Q: What does PBEsol on rescaled r²SCAN geometries give for the V_B–O complex in NbB2 (No. 191) (O coordinated by 1 B, vacancy formation energy included, O from H2O releasing H2, removed B referenced to elemental B) (remark: not checked against measurements; the real crystal is probably full of vacancies, unlike this ideal one)?
A: The solution energy (without zero-point energy) is 3.68 eV and the solution energy (with zero-point energy from r2SCAN) is 3.47 eV.

Q: What does optB88-vdW//rev-vdW-DF2 give for Al(CH3CH(CH2)CH3)Cp adsorbed on Al-terminated NiAl(100) (remark: the same calculation in rev-vdW-DF2 missed its lab check; an adsorbate's ring lies on the surface, and has nearly left its metal; some starts fell apart, so it may be short-lived)?
A: The formation energy (against Al(s), CH4(g) and H2(g)) is 5.71 eV.

Task: estimate the r²SCAN molecular dynamics result for the recoil ejection of AsS from the surface of GaAs(100)-(2×2), ending in As-S pairs (kick along the outward normal to the group AsS as a whole with ligands that it shared with its neighbours, which has 2 As-Ga and 2 S-Ga bonds to the surface and whose As is outermost, 1.28 nm² cell at 0 K, one trajectory after a recoil of 7.787 eV).
Answer: magnetic moment within the AsS's atomic spheres (at 15.08 fs) 0.00 μB, magnetic moment within the AsS's atomic spheres (at 31.75 fs) 0.00 μB, magnetic moment within the AsS's atomic spheres (at 52.81 fs) 0.38 μB, magnetic moment within the AsS's atomic spheres (at 78.18 fs) 0.42 μB, magnetic moment within the AsS's atomic spheres (at 112.15 fs) 0.56 μB and magnetic moment within the AsS's atomic spheres (at 150.37 fs) 0.47 μB

Q: What does r2SCAN give for a free-standing [100] nanowire (d = 1.3 nm) of HfSi2 (No. 63) (30 atoms per unit cell, composition Hf10Si20, T = 300 K, transport along the wire axis) (remark: not checked against measurements; partly reconstructed from the ideal cut)?
A: The ballistic conductance (Fermi level shifted by -0.2 eV) is 3.36 G₀, the ballistic conductance (Fermi level shifted by -0.1 eV) is 2.07 G₀, the ballistic conductance (Fermi level shifted by +0.1 eV) is 5.85 G₀ and the ballistic conductance (Fermi level shifted by +0.2 eV) is 5.97 G₀.